Computed values

[optB88-vdW] Al6WNb (space group P4/mmm), neutral Al monovacancy (next to 8 Al and 4 W), 32 atoms per supercell (remark: doubtful): density of states within about 0.4 eV of the Fermi level = 0.152 states/eV per atom
[DFT-PBEsol] L12 FeNi3 (space group Pm-3m): density of states within about 0.4 eV of the Fermi level = 0.841 states/eV per atom, spin polarisation near the Fermi level = -57.20 %, shear modulus (Hill average) = 109.7 GPa, Young's modulus (Hill average) = 282.9 GPa, largest spin moment on one atom = 2.842 μB, Poisson's ratio (Hill average) = 0.289; vs experiment: ordered moment 3.1 μB (single crystal, for Fe, 300 K, atomically ordered, neutron scattering)
[PBEsol+U] Nb2RuVO8 (space group Immm) (remark: doubtful): density of states within about 0.4 eV of the Fermi level = 0.374 states/eV per atom, spin polarisation near the Fermi level = 50.52 %, largest spin moment on one atom = 1.704 μB
[DFT-PBEsol] Pt5Ba (space group P6/mmm), Zn dopant on a Pt site (6-fold site), 10% Zn doping (remark: doubtful: the average over energy may be far from the value at the Fermi level itself, and can even change the other way): density of states within about 0.4 eV of the Fermi level = 0.638 states/eV per atom
[DFT-PBEsol] SnTiS2Se2, two-dimensional crystal: density of states within about 0.4 eV of the Fermi level = 0.259 states/eV per atom
[DFT (r2SCAN)] Ti2ZrHfN4 (space group I4/mmm): density of states within about 0.4 eV of the Fermi level = 0.402 states/eV per atom
[DFT-PBEsol] Ti3Ta (space group Fm-3m): density of states within about 0.4 eV of the Fermi level = 2.000 states/eV per atom, largest spin moment on one atom = 0.003 μB
[PBE+D3(BJ)] MoZrS4 (space group Pmmn): density of states within about 0.4 eV of the Fermi level = 0.568 states/eV per atom